Calculated properties

Formula, Space group, System, Theory, Remark, Result
hexagonal GaN, -, "nearest-neighbor Be_i–Fe_Ga pair, charge +1, spin 2, about Cs symmetry, nucleus: Ga with 4 N at 1.92 to 1.96 Å, 3.15 Å from the atom with the most spin, mean of 2 alike", DD-PBE0 on HSE06 geometries, -, ⁶⁹Ga nuclear quadrupole coupling eQV_zz/h 7.03 MHz; local spin population from Voronoi analysis 0.009 electrons
atomic O on the Si/Ti-terminated TiSi(210) surface, -, "axes b < c < a, the most weakly bound atom of an adsorbed layer of 10.3 O atoms/nm² (10 per cell), with the others left on the surface, most stable site", rev-vdW-DF2, -, maximum host-atom displacement induced by all O atoms in the cell 0.82 Å; energy cost of the host-lattice distortion caused by all O atoms in the cell together 3.90 eV
SiO2 on 4H-SiC(11-20), -, C atom (bonded to 4 Si at 1.85 to 1.94 Å; 3.1 Å from the defect's centre; 3.8 Å into the 4H-SiC from the interface) at a C vacancy (charge +2; 6.9 Å into the 4H-SiC from the interface) in a stack, HSE06 ΔSCF, atoms' shifts narrowly missed their lab check; one small model of the interface, ΔEB(C 1s) relative to the mean EB inside the 4H-SiC without the defect 1.05 eV
monoclinic (P21/c) ZrO2 with Si on 3.12% of the cation sites and Ti on 3.12% of the cation sites, -, "stress-free, one quasi-random Zr30SiTiO64 cell", DFT (LDA), not checked against measurements, short lattice constant of the pseudocubic cell 5.091 Å; intermediate pseudo-cubic cell parameter 5.142 Å; longest pseudocubic lattice constant 5.261 Å
elementary step OCHC(C)CHO* + * → CCCHO* + HCO* on Ir(100), -, -, RPBE//rev-vdW-DF2, not checked against measurements, "surface reaction energy ΔE, each adsorbate in its own cell 0.30 eV"
"InGaZnO4 (amorphous, quench rate = 3 K/ps)", -, "Ga atom (bonded to 5 O; 2.58 Å from the defect) at an O vacancy (charge 0; the missing O was bonded to 1 In, 1 Ga and 1 Zn; nearest metals Zn at 1.5 Å, In at 1.6 Å, Ga at 2.6 Å, Ga at 3.3 Å and In at 3.7 Å)", DFT (r2SCAN), not checked against measurements; a learned potential made the glass; with the core hole its sign may differ, "initial-state ΔBE(Ga 1s) vs. the Ga mean in the defect-free film 0.04 eV; Ga 1s binding energy shift in the initial-state approximation, relative to the same atom without the defect 0.15 eV"
monoclinic O2Zr, -, "nearest-neighbor F_O–Cl_O pair, charge -1, spin 1/2, on the O site with 3 Zr at a mean 2.09 Å and the O site with 3 Zr at a mean 2.09 Å, about C1 symmetry, nucleus: Zr with 7 O at 2.06 to 2.26 Å, 3.19 Å from the atom with the most spin", DD-PBE0 on HSE06 geometries, "hardly checked against measurements for such a metal; this charge is never the stable one; much of the isotropic part may be the PAW potential's error; the isotropic part is numerically unsure by about 3 MHz; the orbital term is left out, and may be large; the isotropic part lacks core polarization", isotropic ⁹¹Zr HFCC 25.7 MHz
the gas-phase dissociative electron attachment e⁻ + Co(CF3)(CO)3 → Co(CF3)(CO)2⁻ + CO, -, -, B2GP-PLYP-D3(BJ)//ωB97X-D3(BJ), not checked against measurements; the double hybrid and the other functionals disagree; a ground state's spin is unsure; spin-contaminated, 0 K thermochemical limit for the reaction 0.61 eV
bulk MgF2, P42/mnm, etch reaction MgF2(s) + 2 CF3COOH(g) → Mg(CF3COO)2(g) + 2 HF(g), RPBE//r2SCAN+rVV10, only r2SCAN+rVV10 has a lab check's verdict, energy change of the overall reaction per etched atom 2.36 eV
"MFM capacitor at V = 0 (film: Pca21 Hf0.5Zr0.5O2 (001), both electrodes: Mo (110))", -, "8 cation planes thick, ordered alloy, bcc Mo strained to fit the film, abrupt single-domain model, polarization counted from cubic fluorite, with Sr in place of all the outermost cations and 1 O removed for each outermost cation at its top interface, at the top electrode", LDA on r2SCAN+rVV10 geometries, the same calculation in r2SCAN+rVV10 missed its lab check; includes any change in the interface's bonding, electron barrier change ΔΦn upon polarization switching (away from the electrode minus toward it) -0.33 eV
4H-SiC, P63mc, "vanadium (V, which isn't a vacancy) on Si's site next to interstitial C, 4H polytype, charge +2, spin 1/2, on the quasi-cubic site of Si, about Cs symmetry, nucleus: Si with 4 C at 1.86 to 1.92 Å, 3.55 Å from the atom with the most spin, mean of 2 alike", DD-PBE0 on HSE06 geometries, -, local spin population from Voronoi analysis 0.032 electrons
wurtzite AlN, P63mc, "O_i defect, net magnetization 1 μB (q = -1), 0 μB (q = -2), metastable geometry for q = -2", hybrid DFT (HSE06), "one charge is never the lowest (negative U); one vibration describes it poorly; such barriers missed their lab check, and real ones can be far lower", "classical barrier for electron capture at charge state -1 (configuration-coordinate diagram) 0.10 eV; activation barrier for capture of an electron at charge -1, Marcus model 0.12 eV; classical hole capture barrier at charge -2 from the configuration coordinate diagram 1.45 eV; nonradiative hole capture barrier in the Marcus approximation, charge state -2 before capture 0.29 eV"
BeSe, F-43m, under [111] uniaxial tensile stress, DFT (r2SCAN), -, relative change in volume ΔV/V0 under 1% tensile strain 0.7 %; relative change in volume ΔV/V0 under 2.5% tensile strain 1.7 %; relative change in volume ΔV/V0 under 5% tensile strain 3.6 %; relative change in volume ΔV/V0 under 7.5% tensile strain 5.4 %; relative change in volume ΔV/V0 under 10% tensile strain 7.5 %; relative change in volume ΔV/V0 under 12.5% tensile strain 9.6 %
amorphous SiO2 with 4.1 OH/nm², -, "band of the bend of OH bonded to Si (mixed with the motion of the slab's own bonds; the 3rd highest in wavenumber of 3 such; one mode per cell) at the reacting site before the step O-H* + Si(nPr)(OMe)3 → O-Si(OMe)3* + C3H8, cell covering 1.5 square nanometres", rev-vdW-DF2, "such values missed their lab check in r2SCAN+rVV10; one small patch, and a learned potential made the glass; less sure, as it couples to atoms that were held", ν̃_harm 818 cm-1
clean (111) surface of platinum, -, "Ga atom (in CH3Ga; bonded to C, and to 3 Pt of the surface) of reacted GaMe3 (split into CH3Ga (on Pt) and 2 × CH3 (on Pt)), at a coverage of 0.94/nm²", r2SCAN+rVV10, other products may be lower, length of the Ga–C bond 1.94 Å; distance from Ga to the nearest surface Pt atom 2.44 Å; maximum bond length r_max(Ga–Pt_surf) 2.48 Å; vertical distance above the highest heavy atom of the adsorbate-free surface 1.9 Å
CuAu-I ordered InGaAs2, P-4m2, "In on As's site, an ordered alloy, in its lowest form at each charge", hybrid DFT (HSE06), the spin is unsure; not checked against measurements, "change in charged-state formation energy at EF = VBM, q = +2, hydrostatic ΔV/V = -1.5% 128 meV; change in charged-state formation energy at EF = VBM, q = +2, hydrostatic ΔV/V = +1.5% -131 meV; change in defect formation energy at +2% biaxial strain in the (001) plane for charge state +2, with the Fermi level at the VBM -281 meV; formation enthalpy change of the defect in charge state +2 with uniaxial loading along the tetragonal-cell [100] direction to +1% strain, preferred orientation, Fermi energy at the valence-band edge -82 meV"